Calculated properties

* In3Rh2Hf3 [P31m, No. 157]: r2SCAN+SOC density of states within about 0.4 eV of the Fermi level 0.414 states/eV per atom
* Ti2S3Se [Pm, No. 6]: rev-vdW-DF2 density of states within about 0.4 eV of the Fermi level 0.283 states/eV per atom
* Nb4VC2N3 [Amm2], neutral N vacancy (site 3 of 3), 50-atom cell: GGA-PBEsol density of states within about 0.4 eV of the Fermi level 0.484 states/eV per atom
* SnCu2Te3 [Cm, No. 8]: HSE density of states within about 0.4 eV of the Fermi level 0.053 states/eV per atom
* delta′-NbN, Cu_Nb defect, substitution level 1/18: r2SCAN+D3(BJ)-ATM density of states within about 0.4 eV of the Fermi level 0.237 states/eV per atom
* AlLaCa2N [P2/m, No. 10]: LDA density of states within about 0.4 eV of the Fermi level 0.815 states/eV per atom
* BaSr2Cu3As3 [R32]: GGA-PBEsol density of states within about 0.4 eV of the Fermi level 0.256 states/eV per atom, shear modulus (Hill average) 39.62 GPa, Young's modulus (Hill average) 98.31 GPa, highest zone-centre vibration of the computed cell 228.9 cm⁻¹, energy of mixing from SrCuAs and BaCuAs in the P-6m2 structure 9.074 meV/atom, Poisson's ratio (Hill average) 0.241
* η-Cu2Ti4O, Cd_Cu defect, substitution level 1/8: r²SCAN density of states within about 0.4 eV of the Fermi level 0.650 states/eV per atom, spin polarisation near the Fermi level -22.04 %, net spin moment of the cell 8.717 μB, largest spin moment on one atom 0.444 μB
* ZrHf3C2N2 [P4mm, No. 99], V_Hf× defect (site 1 of 3), cell size N_atoms = 32: SCAN (remark: doubtful) density of states within about 0.4 eV of the Fermi level 0.217 states/eV per atom
* Rh3Sn [P63/mmc], neutral Sn-on-Rh antisite, 24-atom cell: r²SCAN density of states within about 0.4 eV of the Fermi level 0.748 states/eV per atom
* TiHf3N4 [P4/mmm, No. 123], V_N× defect (next to 2 Hf and 4 Ti), cell size N_atoms = 32: GGA-PBEsol density of states within about 0.4 eV of the Fermi level 0.346 states/eV per atom
* W4TaN5 [Cm, No. 8], Sb_W defect (site 1 of 2), substitution level 1/12: optB88-vdW density of states within about 0.4 eV of the Fermi level 0.242 states/eV per atom
* Pd4Pt2Y2B [I4/mmm, No. 139], V_B× defect, cell size N_atoms = 36: GGA-PBEsol density of states within about 0.4 eV of the Fermi level 0.237 states/eV per atom
* NbHf2C3 [P-3m1, No. 164], Zr_Nb defect, substitution level 1/4: rev-vdW-DF2 density of states within about 0.4 eV of the Fermi level 0.227 states/eV per atom
* Ti2Sc2SiGe [Imma, No. 74]: revTPSS density of states within about 0.4 eV of the Fermi level 0.887 states/eV per atom
* Ga5Zn3 [R-3m, No. 166], Cd_Zn defect, substitution level 1/12: GGA-PBEsol density of states within about 0.4 eV of the Fermi level 0.361 states/eV per atom